First-principles data

DD-PBE0 on HSE06 geometries run on wurtzite GaN, copper-on-gallium substitution (Cu(Ga)), charge 0, spin 1, about Cs symmetry, nucleus: N with 3 Ga at 1.91 to 1.95 Å and 1 Cu at 1.96 Å, 1.96 Å from the atom with the most spin, mean of 2 alike finished: isotropic ¹⁴N hyperfine coupling a = 5.37 MHz, axial ¹⁴N hyperfine coupling b (A∥ = a + 2b) = 2.96 MHz, quadrupole coupling eQVzz/h of ¹⁴N = -0.97 MHz, net spin on the atom (in its Voronoi cell) = 0.156 electrons
PBEsol on HSE06 geometries run on beta-Si3N4 (P63/m, no. 176), carbon at an interstitial site (C(i)), charge -1, spin 1/2, about Cs symmetry, nucleus: N with 3 Si at 1.69 to 1.78 Å, 2.48 Å from the atom with the most spin, mean of 2 alike finished: isotropic ¹⁴N hyperfine coupling a = 1.22 MHz, axial ¹⁴N hyperfine coupling b (A∥ = a + 2b) = 2.35 MHz, quadrupole coupling eQVzz/h of ¹⁴N = -1.95 MHz, net spin on the atom (in its Voronoi cell) = 0.041 electrons
HSE06 hybrid DFT run on w-AlN, complex formed by an oxygen-on-nitrogen substitution and an aluminum vacancy (O(N)–V(Al)), charge -1, spin 1/2, about C1 symmetry, nucleus: N with 3 Al at 1.80 Å, 3.45 Å from the atom with the most spin finished: isotropic ¹⁴N hyperfine coupling a = 3.76 MHz, axial ¹⁴N hyperfine coupling b (A∥ = a + 2b) = 2.54 MHz, quadrupole coupling eQVzz/h of ¹⁴N = -0.34 MHz, field-gradient asymmetry η = 0.56, net spin on the atom (in its Voronoi cell) = 0.048 electrons, net s spin on the atom (in its PAW sphere) = 0.002 electrons